Simulation summary

1. trigonal Cu2 Ni1 (P-3m1), (0001) face, thickness t = 18.4 Å: r2SCAN+rVV10 density of states within about 0.2 eV of the Fermi level 0.568 states/eV per atom